Simulation summary

compound & system & method & remark & result \\
\hline
polar ZrO$_{2}$ (Pca2_1, No. 29) with 12.5% Al occupancy of the cation positions, the dopants grouped on adjoining sites and 3.12% of the O positions left empty to compensate & Zr$_{28}$Al$_{4}$O$_{62}$ supercell, zero stress & r2SCAN+rVV10 & - & mean q$_{B}$(Al) 2.59 e; mean q$_{B}$(Zr) 2.69 e; mean q$_{B}$(O) -1.38 e \\
F-43m GaSb with [Zn_Ga] = 1.1×10²¹ cm⁻³ (6.25% of Ga sites) & ordered neutral dopants, r2SCAN+rVV10 lattice parameters of the pristine host, spin-orbit coupling neglected & r²SCAN & not checked against measurements & shift of the valence band maximum on doping, referenced to the host atomic cores 0.113 eV; spectral weight P$_{Km}$(k) of the valence band edge state 98 %; Zn contribution to the valence band maximum 2.0 %; ΔE$_{CBM}$ (doped minus undoped, host cores aligned) 0.129 eV; spectral weight P$_{Km}$(k) of the conduction band edge state 96 %; Zn character of the CBM 1.5 % \\
AlN(10-10), with one OH on each top Al and one H on each top N & band of the C-H stretch of CH3 bonded to N (mixed with the antisymmetric C-H stretch of CH3 bonded to N; the 2nd highest in wavenumber of 3 such; one mode per cell) at the reacting site after the step O-H* + Hf(NMe2)4 → O-Hf(NMe2)3* + HNMe2, 0.9 nm² cell & rev-vdW-DF2 & not checked against measurements; the product may have lower forms & absolute IR intensity A per cell (E-field perpendicular to the surface) 46 km/mol \\
bare β-Si3N4(0001) & intact adsorbed SiHCl3, coverage 0.67 per nm² & r2SCAN on r2SCAN+rVV10 geometries & the surface is metastable, as it has a lower form; at best metastable, as a reacted form is lower & change in vacuum level on adsorption (after minus before) -0.67 eV \\
amorphous multicomponent oxide with In, Ga and Zn cations in a mole ratio of 4:1:1 & O atom (bonded to 4 In; 3.83 Å from the defect) at interstitial H (charge -1; as a hydroxyl; nearest metals In at 2.4 Å, Ga at 2.5 Å, In at 2.5 Å, In at 2.6 Å and Zn at 2.7 Å) & LAK on r2SCAN geometries & such values missed their lab check; a learned potential made the glass; it may ionize in a larger cell; metals trap two of the electrons, and in HSE06 such forms are almost never as stable as charge +1; includes a lasting rearrangement of the glass; the sign means little, as η is near 1 & oxygen-17 quadrupolar coupling C_Q 1.53 MHz \\
4H-silicon carbide & Ti$_\text{Si}$-Mg$_\text{Si}$, 4H polytype, charge -1, spin 1/2, on the quasi-cubic site of Si and the quasi-cubic site of Si, about C1 symmetry, nucleus: Mg with 4 C at 2.07 to 2.18 Å, part of the defect, 2.18 Å from the atom with the most spin & PBEsol on HSE06 geometries & - & ²⁵Mg nuclear quadrupole coupling constant 11.5 MHz; site spin magnetisation (Voronoi-cell integration) 0.044 electrons \\
reaction Rh(hfac)(CO)$_{2}$* → Rh(CF$_{3}$C(O)CC(CF$_{3}$)O)(CO)$_{2}$* + H* on Rh(211) precovered with 5.6 CO per nm² & 1.78 nm² cell, hfac: hexafluoroacetylacetonate & harmonic transition-state theory on optB88-vdW//rev-vdW-DF2 & the same calculation in rev-vdW-DF2 missed its lab check on clean surfaces' barriers; may be too fast, as any rise to the separated fragments isn't counted & log10(k$_{1}$/s⁻¹), forward step, T = 200 °C 3.4; log10(k$_{1}$/s⁻¹), forward step, T = 300 °C 5.2; log10(k$_{1}$/s⁻¹), forward step, T = 400 °C 6.5; log10 of the reactive sticking coefficient at 300 °C, neglecting site blocking by the layer 0.0 \\
surface reaction WF$_{6}$(ads) + AlH$_{3}$(ads) → WF$_{5}$(ads) + AlH$_{3}$F(ads) on W(110) & - & optB88-vdW//rev-vdW-DF2 & this method puts whole depositions too far uphill; an adsorbed state has a lower form, perhaps behind a barrier & energy change of the surface reaction, each species adsorbed on its own -2.80 eV \\